DFT results

Ni2CoRhRu (Cm)
functional: r2SCAN+rVV10
remark: doubtful: it includes the strain energy of another functional's geometry
energy of mixing from RuRhCo3 and RuRhNi3 in the Cm structure: 6.272 meV/atom

Mo2Hf2C3Si (P3m1), phosphorus incorporated on the carbon sublattice (PC) (site 1 of 6), dopant: P, 5.56%
functional: r2SCAN-L
density of states within about 0.4 eV of the Fermi level: 0.405 states/eV per atom

Cd3Zn3S2Se4 (Pm), neutral Zn vacancy (site 2 of 3), 24-atom cell
functional: r2SCAN meta-GGA
mean outward shift of the defect site's first shell of neighbours: -0.079 Å
largest shift of a host atom: 0.181 Å

Ba2ZnSi2SO6 (P1), far pair
functional: r2SCAN+SOC
calculated widest gap near the Fermi level: 4.218 eV
calculated gap between filled and empty levels: 4.218 eV

Rh4TiMg3 (P4/mmm), neutral vacant rhodium site (VRh), 32-atom simulation cell
functional: DFT-LDA
density of states within about 0.4 eV of the Fermi level: 0.415 states/eV per atom

TaTiN (P3m1), zirconium incorporated on the titanium sublattice (ZrTi), dopant: Zr, 25%
functional: HISS
density of states within about 0.4 eV of the Fermi level: 0.228 states/eV per atom

V2NbTa2C5 (R-3m)
functional: r2SCAN meta-GGA
lattice constant a: 3.094 Å
lattice constant c: 37.30 Å

Al2Ga5Zn4 (C2/m)
functional: DFT (PBEsol)
lattice constant a: 20.60 Å
lattice constant b: 2.886 Å
lattice constant c: 6.157 Å
density: 6.030 g/cm³
mean distance to the nearest neighbour: 2.643 Å
β of the conventional cell: 92.21 °

Cu4Mg2SiGeS6Se2 (Cm)
functional: r2SCAN meta-GGA
hole mass (harmonic mean over directions): 0.578 m_e
energy of mixing from MgCu2SiS3Se and MgCu2GeS3Se in the Cm structure: 1.108 meV/atom

Pd4Zr2HfAs4 (P1), neutral zirconium interstitial (Zr_i), vs. pure elements, 33 atoms/cell
functional: HSE06 hybrid DFT
remark: doubtful: it includes the strain energy of another functional's geometry
formation energy: -1.79 eV

In4Sc2TeS7 (Pm)
functional: GAM
remark: doubtful: it includes the strain energy of another functional's geometry
formation energy: -0.66 eV per atom

CrNbN (110) (P4/nmm), 10.6 Å thick
functional: r2SCAN meta-GGA
surface energy: 2.23 J/m²